Calculated properties

crystal, symmetry, case, lab value, functional, remark, result
Li3W2N5, Cmc21, -, -, r²SCAN+rVV10, -, crystal density 6.17 g/cm3; energy relative to the most stable decomposition products 70 meV atom⁻¹; atomization energy per atom 5.31 eV atom⁻¹
(0001)-oriented Pt₈AsTe₇ surface, #160, -, -, the study of adsorption in HSE06 (starting from r²SCAN's structures), on one of two sides that nearly tie, energy of adsorption of CO from the Heyd–Scuseria–Ernzerhof (HSE06) functional 0.00 eV; HSE06 adsorption energy of H relative to that of CO 0.00 eV
TaWSi₃P, #38, -, -, DFT (r2SCAN), -, shear modulus 163 GPa; modulus of elasticity 387 GPa
hexaindium heptasulfide, #11, -, -, DFT (r2SCAN), -, shear modulus 22 GPa; modulus of elasticity 57 GPa
Zn3Ga2GeSe4S4, P-4, -, -, r²SCAN+rVV10, -, net magnetization 0.0 μB/atom
(001)-oriented Sc₄AsTe₄ surface, #87, slab: large, -, DFT (r2SCAN), -, E_ads(H) from r2SCAN 0.37 eV; E_ads(N) from r2SCAN 0.11 eV; r2SCAN-calculated ΔΔE_ads(H − N) 0.27 eV
Ni₅O₈, #212, -, -, r²SCAN+U, -, crystal density 5.54 g/cm3
Mg₂Hg₈SeS₉, #1, -, -, r²SCAN+rVV10, -, K_0 40 GPa
SrLu₂Se₄, #62, -, -, DFT (r2SCAN), -, volume 27 A^3/atom
MgCdPtO₄, #91, -, -, "the study of doping limits (r²SCAN, against HSE06's band edges)", -, p-type doping limit above the VBM 0.90 eV; n-type doping limit below the CBM 0.97 eV; minimum of the electron and hole doping limits 0.90 eV
LiMnP₃O₉, #19, interstitial hydrogen, -, DFT (r2SCAN), -, E_b of one added H atom -2.29 eV; effective volume of one added hydrogen atom 0.4 Å³; M_tot(host cell + one H atom) − M_tot(host cell) 1 Bohr magnetons
Mg₂Zn₂TeS₃, #115, -, -, hybrid DFT (HSE06), -, theoretical energy gap 2.4 eV
Ba₃PdAu₂Al₉, #129, -, -, DFT (r2SCAN), -, volume 23 A^3/atom
CaBi₇V₈O₃₂, #1, -, -, DFT (r2SCAN), -, theoretical energy gap 0.7 eV
LiAu₃Hf₂O₆, #12, -, -, hybrid DFT (HSE06), -, theoretical energy gap 2.8 eV
Ruddlesden–Popper Sr₂FeO₃F, -, -, -, r²SCAN+U, -, E_f -2.9 eV atom⁻¹
La₂Be₃₁Si₂, #174, -, -, DFT (r2SCAN), -, crystal density 2.83 g/cm3; energy relative to the most stable decomposition products 112 meV atom⁻¹; atomization energy per atom 3.87 eV atom⁻¹; density of states at the Fermi level 0.16 per eV per atom
BaPd₂Cd₂, #139, -, -, DFT-PBEsol, -, net magnetization 0.0 μB/atom
orthorhombic barium orthosilicate, #62, -, -, hybrid DFT (HSE06), -, theoretical energy gap 6.4 eV
Os₃Ge₄As₃, #229, -, -, DFT (r2SCAN), -, E_f -0.1 eV atom⁻¹
Sc3GeSe2, Immm, -, -, DFT (r2SCAN), -, crystal density 4.90 g/cm3; energy relative to the most stable decomposition products -19 meV atom⁻¹; atomization energy per atom 5.11 eV atom⁻¹; density of states at the Fermi level 0.31 per eV per atom
(0001)-oriented Ir₂Pd surface, #164, slab: large, -, RPBE, -, E_ad of F using RPBE 0.59 eV
ThAl₃, #194, -, formation enthalpy = -26.7 kcal/mol (298 K), DFT (r2SCAN), -, E_f -0.4 eV atom⁻¹
LiYH₄, #50, -, -, G₀W₀@r²SCAN, -, theoretical difference between the direct and fundamental G0W0 band gaps without excitonic effects 0.40 eV
(100)-oriented PdAlGeIrTe₂ surface, #14, slab: large, -, the study of adsorption in HSE06 (starting from r²SCAN+rVV10's structures), -, energy of adsorption of CO from the Heyd–Scuseria–Ernzerhof (HSE06) functional -0.40 eV
CsHf₆O₂N₇, #12, -, -, r²SCAN+rVV10, -, net magnetization 0.0 μB/atom
L-LiTa₃O₈, -, -, -, DFT (r2SCAN), -, theoretical minimum direct energy gap 4.24 eV
In₂W₃Mo₃S₆, #174, -, -, r²SCAN+rVV10, -, E_f -0.5 eV atom⁻¹
Ca₈PtGe₁₅O₄₀, #3, "gap: own, wavelength: 589, thickness: 500", -, DFT (r2SCAN), -, theoretical absorption onset relative to the band gap 0.38 eV; theoretical Kane energy at the minimum direct band gap 0.00 eV; refractive index n (λ = 589 nm) 1.92; optical anisotropy Δn (589 nm) 0.086
TiAg₂Al₅, #123, -, -, DFT (r2SCAN), -, K_0 114 GPa
BaSrSiO4, Pnma, (210) surface, -, DFT (r2SCAN), -, surface energy 0.8 J/m2
BaGa₂Te₄, #97, -, -, an optimally tuned hybrid with spin-orbit coupling, -, theoretical energy gap 1.2 eV